DFT results

Task: estimate the HSE06 result for interstitial N in bixbyite In2O3 (Ia-3) (charge 0, spin 1/2, about C1 symmetry).
Answer: net spin on all the In atoms 0.03 electrons, net spin on all the N atoms 0.55 electrons and net spin on all the O atoms 0.42 electrons